First-principles data

Ca2Rh4SnGe3 (P-4m2) by r2SCAN → states at the Fermi level per eV per atom of its element (Ca 3d) 0.35, states at the Fermi level per eV per atom of its element (Rh 4d) 0.44, states at the Fermi level per eV per atom of its element (Sn 5s) 0.044, states at the Fermi level per eV per atom of its element (Sn 5p) 0.47, states at the Fermi level per eV per atom of its element (Ge 4s) 0.041, states at the Fermi level per eV per atom of its element (Ge 4p) 0.39
Ta3Ni20B6 (Fm-3m, No. 225) by r2SCAN → states at the Fermi level per eV per atom of its element (Ta 5d) 0.54, states at the Fermi level per eV per atom of its element (Ni 3d) 0.66, states at the Fermi level per eV per atom of its element (B 2p) 0.29
Y2MgRh5Ge2 (P4/mbm) by r2SCAN → states at the Fermi level per eV per atom of its element (Y 4d) 0.25, states at the Fermi level per eV per atom of its element (Rh 4d) 0.26, states at the Fermi level per eV per atom of its element (Ge 4s) 0.041, states at the Fermi level per eV per atom of its element (Ge 4p) 0.17
TlCu2ZrF8 (C2/m, No. 12) by r2SCAN+U → states at the Fermi level per eV per atom of its element (Tl 6s) 0.012, states at the Fermi level per eV per atom of its element (Tl 6p) 0.030, states at the Fermi level per eV per atom of its element (Cu 3d) 1.89, states at the Fermi level per eV per atom of its element (Zr 4d) 0.046, states at the Fermi level per eV per atom of its element (F 2p) 0.082
CrB-type VB (Cmcm) by r2SCAN → states at the Fermi level per eV per atom of its element (V 3d) 0.52, states at the Fermi level per eV per atom of its element (B 2p) 0.034
HfCo2Sn2 (Pmmn, No. 59) by r2SCAN → states at the Fermi level per eV per atom of its element (Hf 5d) 0.27, states at the Fermi level per eV per atom of its element (Co 3d) 0.32, states at the Fermi level per eV per atom of its element (Sn 5s) 0.018, states at the Fermi level per eV per atom of its element (Sn 5p) 0.16
CaFe2Si2B (P4/mmm, No. 123) by r2SCAN → states at the Fermi level per eV per atom of its element (Ca 3d) 0.21, states at the Fermi level per eV per atom of its element (Fe 3d) 0.53, states at the Fermi level per eV per atom of its element (Si 3p) 0.20, states at the Fermi level per eV per atom of its element (B 2p) 0.077
Ra2AmReO6 (Fm-3m, No. 225) by r2SCAN → states at the Fermi level per eV per atom of its element (Ra 6d) 0.039, states at the Fermi level per eV per atom of its element (Am 6d) 0.069, states at the Fermi level per eV per atom of its element (Am 5f) 0.65, states at the Fermi level per eV per atom of its element (Re 5d) 0.85, states at the Fermi level per eV per atom of its element (O 2p) 0.10
NiRu4Ir5 (P4/mmm, No. 123) by r2SCAN → states at the Fermi level per eV per atom of its element (Ni 3d) 1.43, states at the Fermi level per eV per atom of its element (Ru 4d) 1.01, states at the Fermi level per eV per atom of its element (Ir 5d) 0.72
CaPt2Si2 (I4/mmm, No. 139) by r2SCAN → states at the Fermi level per eV per atom of its element (Ca 3d) 0.36, states at the Fermi level per eV per atom of its element (Pt 5d) 0.22, states at the Fermi level per eV per atom of its element (Si 3p) 0.35
Fe3Pt5 (Ibam) by r2SCAN → states at the Fermi level per eV per atom of its element (Fe 3d) 0.68, states at the Fermi level per eV per atom of its element (Pt 5d) 0.28
Ni2TiGe (Fm-3m, No. 225) by r2SCAN → states at the Fermi level per eV per atom of its element (Ni 3d) 0.51, states at the Fermi level per eV per atom of its element (Ti 3d) 0.78, states at the Fermi level per eV per atom of its element (Ge 4s) 0.016, states at the Fermi level per eV per atom of its element (Ge 4p) 0.19
Ba6Sb2PSe (P2_1/c, No. 14) by r2SCAN+rVV10 → states at the Fermi level per eV per atom of its element (Ba 5d) 0.40, states at the Fermi level per eV per atom of its element (Sb 5s) 0.010, states at the Fermi level per eV per atom of its element (Sb 5p) 0.084, states at the Fermi level per eV per atom of its element (P 3p) 0.058, states at the Fermi level per eV per atom of its element (Se 4p) 0.035
Ti7S12 (P-1) by r2SCAN → states at the Fermi level per eV per atom of its element (Ti 3d) 0.96, states at the Fermi level per eV per atom of its element (S 3p) 0.10
ScMgRhGa (F-43m) by r2SCAN → states at the Fermi level per eV per atom of its element (Sc 3d) 0.67, states at the Fermi level per eV per atom of its element (Rh 4d) 0.53, states at the Fermi level per eV per atom of its element (Ga 4s) 0.067, states at the Fermi level per eV per atom of its element (Ga 4p) 0.38
NiRh4CuIn2 (P4/mmm, No. 123) by r2SCAN → states at the Fermi level per eV per atom of its element (Ni 3d) 0.46, states at the Fermi level per eV per atom of its element (Rh 4d) 0.61, states at the Fermi level per eV per atom of its element (Cu 3d) 0.35, states at the Fermi level per eV per atom of its element (In 5s) 0.035, states at the Fermi level per eV per atom of its element (In 5p) 0.12